DFT results

At the Stillinger-Weber (force field) level, rhombohedral ordered Cd0.2Hg0.8Se0.4Te0.6 in R3m, #160 shows a stiffness matrix element C44 of 15.23 GPa, a νH of 0.335, a longitudinal wave velocity of the polycrystalline aggregate of 2.979 km s⁻¹, a polycrystalline shear wave velocity of 1.483 km s⁻¹ and a Debye temperature from elastic constants of 157.0 K.
According to LDA, tetragonal HfS (110) in I41md, #109 (13.1 Å thick) (remark: doubtful: it includes the strain energy of another functional's geometry) has an E_surf of 2.1 J m-2.
At the r2SCAN level, a zinc-on-germanium substitution (ZnGe) (4-fold site) in tetragonal Ge3N4 in I41/amd, #141 (sublattice concentration 1/12) (remark: doubtful: the moment doesn't fit the electron count, so bands are partly filled on this k-mesh) shows a total spin moment per cell of 1.249 μ_B and a maximum site-projected spin moment of 0.131 μ_B.
At the HSE06 level, a (010)-oriented film of Ti2GaGe3 (around 11 Å in thickness, indices relative to the ordered structure's axes) shows a N(E) within ~0.2 eV of EF of 0.473 states/eV per atom.
At the r2SCAN level, tetragonal Ti2MnFe in P4/mmm, #123 (remark: doubtful) shows a volume per atom of 13 A^3/atom.
At the HSE06 level, tetragonal La2Sc2Ge2N (100) in I4/mmm, #139 (10.9 Å thick) shows a workfunction of 3.1 eV.
At the r2SCAN level, a (100) film of K2CdSiTe4 (about 13 Å thick (on the ordered crystal's own axes), with S for the outermost Te) shows a VBM depth below vacuum of 5.4 eV.
According to r2SCAN, a germanium-on-carbon substitution (GeC) in Ti2AlC MAX phase (sublattice concentration 1/8) has a N(E) within ~0.4 eV of EF of 0.404 states/eV per atom.